DFT results

* NiSi (MnP-type) (111) twin GB with H interstitials, 0.88 solute atoms per nm²: RPBE (remark: not checked against measurements) segregation energy at the most favourable site relative to the corresponding bulk NiSi site, negative if bound -0.71 eV